Simulation summary

With HSE06 + spin-orbit coupling, we obtain for the InAs–Al0.125Ga0.875As0.1875Sb0.8125 heterointerface on InAs(001) a conduction band offset of Al0.125Ga0.875As0.1875Sb0.8125 with respect to InAs of 0.758 eV, a valence band offset of InAs with respect to Al0.125Ga0.875As0.1875Sb0.8125 of -0.468 eV, a calculated band gap Eg of InAs of 0.300 eV and a calculated band gap Eg of Al0.125Ga0.875As0.1875Sb0.8125 of 0.590 eV.
With r2SCAN, we obtain for YAs on top of GaAs(001) an interface energy of 0.90 J/m².
Calculations on Pd solute in Al at 650 K with r2SCAN yield a free energy of solute segregation to grain boundaries of -0.352 eV, a lowest site segregation energy ΔE_seg of -0.528 eV and an excess volume per solute atom of -3.659 Å^3.
Calculations on the Pm-3m LiTl(100)/Fd-3m ZrMo2(100) interface with r2SCAN+rVV10 yield an ideal work of separation of 2.84 J/m², a minimum distance across the interface d_min of 2.80 angstrom and a contact potential difference of 0.04 eV.
Calculations on the Fmmm Cs2P3(111)/P63/mmc InSe(0001) interface with r2SCAN+rVV10 yield an ideal work of separation of 0.27 J/m², a minimum distance across the interface d_min of 3.63 angstrom and an interfacial dipole shift of -1.72 eV.
Calculations on a Ga(010) coating on Mo2C(110) with r2SCAN+rVV10 (remark: this method failed its lab check) yield an ideal work of separation of 3.49 J/m², an interfacial work of adhesion (bounded above by 2γ of the metal) of 2.64 J/m² and an equilibrium wetting angle θeq of 0 deg.
With r2SCAN+rVV10, we obtain for the P63/mmc Be(0001)/Cccm SrGa2Te4(010) interface a minimum distance across the interface d_min of 2.70 angstrom and an interfacial dipole shift of 1.86 eV.
Calculations on PbZrO3/KTaO3 on La0.5Bi0.5Sc0.75In0.25O3(001) with a dielectric-dependent hybrid + spin-orbit coupling yield a valence band offset of PbZrO3 with respect to KTaO3 of 0.833 eV, a calculated band gap Eg of PbZrO3 of 3.429 eV and a calculated band gap Eg of KTaO3 of 3.628 eV.
Calculations on the I4/mmm BaO2(001)/Ima2 Ca2Ga2O5(110) interface with r2SCAN+rVV10 with HSE06 band edges yield a valence band offset of BaO2 with respect to Ca2Ga2O5 of -0.19 eV and a conduction band offset of BaO2 with respect to Ca2Ga2O5 of -0.34 eV.
Calculations on a Pt(111) coating on O-terminated PtCoO2(0001) with r2SCAN+rVV10 yield an ideal work of separation of 3.05 J/m², an interfacial work of adhesion (bounded above by 2γ of the metal) of 3.05 J/m², an equilibrium wetting angle θeq of 63 deg and an interfacial distance of 2.05 angstrom.
Calculations on I4/mmm ZrH2(101) on top of I-42d CuGaSe2(101) with r2SCAN+rVV10 with HSE06 band edges (remark: this method failed a lab check: a barrier's change between two metals on one substrate) yield an n-SBH of 0.42 eV and a p-SBH of 0.95 eV.
With r2SCAN with HSE06 band edges, we obtain for ScGa on top of ZnO(0001) (remark: this method failed its lab check) an n-SBH of -0.74 eV and a p-SBH of 3.24 eV.
Calculations on the 2D heterostructure SnSe2/MoxW1−xTe2 (x = 0.5) with r2SCAN+rVV10 with HSE06 band edges (remark: unreliable, as it has next to no gap) yield a conduction band offset of SnSe2 with respect to Mo0.5W0.5Te2 of -1.083 eV.
With r2SCAN+rVV10 with HSE06 band edges, we obtain for Pd(001) on Mg-ended KMgF3(001) (cubic perovskite structure) an n-SBH of 4.98 eV.
With r2SCAN+rVV10, we obtain for the Pm-3m BaZrO3(100)/Pm-3m RuAl(100) interface (remark: this method missed its lab check) an out-of-plane electronic dielectric constant of the film of 4.51.
Calculations on Pt(001) on Si-ended La2SiO5(010) (X1 oxyorthosilicate structure) with r2SCAN+rVV10 (remark: this method failed a lab check: a work of adhesion's change between two substrates) yield an ideal work of separation of 1.07 J/m², an interfacial work of adhesion (bounded above by 2γ of the metal) of 1.07 J/m² and an equilibrium wetting angle θeq of 125 deg.